DFT results

r2SCAN+rVV10//rev-vdW-DF2 predicts that the reaction tmm* → CH2C(CH)CH2* + H* on Ru(0001) (tmm: trimethylenemethane) (remark: the same calculation in rev-vdW-DF2 missed its lab check) has an activation barrier relative to the adsorbed reactant of 0.75 eV.